compound	case	functional	remark	homogeneous-switching coercive field from the path's steepest slope, forward [MV/cm]	Ec,int from the path's maximum slope, backward direction [MV/cm]
polar Pca2₁ phase of HfO₂ with 3.12 cat.% Mg and 3.12 cat.% W	stress-free, one Hf₃₀MgWO₆₄ SQS, homogeneous ferroelectric reversal, oxygen shifting across the cation planes via the Pbcm phase	r2SCAN+rVV10	this method missed its lab check; real films switch at far lower fields	18.1	18.1